DFT results

HfNbCrN3 (space group P3m1, No. 156), nitrogen-site sulfur (SN) (next to 3 Hf and 3 Nb), site fraction 1/12 / LAK (remark: doubtful: the cells may differ in a second way, such as a distortion that only some of them made, so their differences needn't come from the stated change) / density of states within about 0.4 eV of the Fermi level 0.269 states/eV per atom / spin polarisation near the Fermi level -17.28 % / net spin moment of the cell 8.865 μB / largest spin moment on one atom 2.720 μB
Bi3Sb3Se3Te5S, 2D sheet / HSE06 (remark: doubtful) / electron affinity 4.17 eV
β-Li3PO4, phosphorus-site silicon (SiP), site fraction 1/4 / WC (remark: doubtful: it includes the strain energy of another functional's geometry) / substitution energy 1.78 eV
(100)-oriented Sr2TiSnO6 surface (space group I4/m, No. 87), 11.2 Å thin film / PBEsol / ionization energy 6.33 eV
MgZn3O4 (space group Cm), (010) surface, 6.5 Å film / RPBE (remark: doubtful: it includes the strain energy of another functional's geometry) / surface energy 1.12 J/m²
TaV4Mo (space group F-43m, No. 216), vanadium-site niobium (Nb_V), site fraction 1/16 / r²SCAN / substitution energy 0.71 eV
BN (space group P-6m2, No. 187), 2D sheet, 2-layer / LDA (remark: doubtful) / ionization energy 6.17 eV
ordered Hf0.5Zr0.5Al3 (space group I4mm, No. 107) / PBE (remark: doubtful: it includes the strain energy of another functional's geometry) / formation energy -0.45 eV per atom
(100)-oriented NaLaCd4P4 surface (space group P2/m, No. 10), 7.0 Å thin film / PBEsol / ionization energy 4.33 eV
NbW3S8 (space group Pmm2), neutral W vacancy (site 2 of 3), 24-atom cell, from the pure elements / PBE+D3(BJ) / formation energy 5.46 eV
zinc-blende GaAs (space group F-43m), neutral H interstitial, 32-atom cell / r²SCAN / largest shift of a host atom 0.552 Å
(110)-oriented Ti2PdZn surface (space group P4/mmm, No. 123), 9.0 Å thin film / PBE / computed band gap 0.00 eV
(100)-oriented Sc2O3 surface (space group C2/m, No. 12), 22.5 Å thin film / rigid-ion Morse (force field) / surface energy 1.71 J/m²
ScTa2NbRe2 (space group Cm) / PBE / mean distance from Nb to its 6 nearest neighbours 2.695 Å / mean distance from Ta to its 6 nearest neighbours 2.899 Å
Pb7S5Te2 (space group P-1), Cu substituting for Pb (next to 5 S and 1 Te), 1 in 14 / r²SCAN / substitution energy 1.66 eV
Mg2CdO3 (space group P-3m1, No. 164), oxygen-site phosphorus (PO) (next to 3 Cd and 3 Mg), site fraction 1/12 / PBE (remark: doubtful) / computed widest gap near the Fermi level 0.569 eV